Crystal	System	Method	Remark	Electronic energy of the triplet relative to the singlet [eV]
gaseous PtBr3⁺	singlet, cation of: platinum tribromide	ωB97M-V//ωB97X-D3(BJ)	-	0.15
gaseous Zr(NMe2)(OH)	name: (dimethylamido)(hydroxo)zirconium	B2GP-PLYP-D3(BJ)//ωB97X-D3(BJ)	a ground state's spin is unsure	0.02
gaseous AsBr2⁻	singlet, anion of: arsenic dibromide	ωB97M-V//ωB97X-D3(BJ)	a ground state's spin is unsure	0.09
gaseous Mo(NH2)4	name: tetraamidomolybdenum	PBE0-D3(BJ)//ωB97X-D3(BJ)	-	0.25
gaseous ScMe	name: methylscandium	r2SCAN-D4//ωB97X-D3(BJ)	-	0.08
gaseous Ir(PF3)⁻	singlet, anion of: (trifluorophosphine)iridium	PBE0-D3(BJ)//ωB97X-D3(BJ)	a ground state's spin is unsure	0.21
gaseous IrS2⁻	singlet, anion of: iridium disulfide	r2SCAN-D4//ωB97X-D3(BJ)	-	0.46
gaseous Mo(allyl)(CO)2⁺	singlet, cation of: (allyl)dicarbonylmolybdenum	r2SCAN-D4//ωB97X-D3(BJ)	-	0.34